Simulation summary

Formula, Space group, System, Functional, Remark, Result
polar orthorhombic HfO2, "Pca2_1, orthorhombic", "Ta substitutional on Hf complexed with H in an interstitial position, charge -1, C1 symmetry, local vibrational mode: the highest of 3, mainly a stretch of Ta-H", HSE06 at r2SCAN's lattice, -, harmonic wavenumber 1690 cm-1
"dissociation of adsorbed SiH3Cl into adsorbed SiH2Cl and H on Mo-covered, Si-terminated tetragonal MoSi2(112) (19.4 Mo nm⁻²)", -, lateral cell area: 1.24 nm², harmonic transition-state theory on r2SCAN+rVV10//rev-vdW-DF2, "the same calculation in rev-vdW-DF2 missed its lab check on clean surfaces' barriers; the path may rise further; only an estimate, as no saddle converged", log10 of the reaction probability per collision from the gas (300 °C) 0.0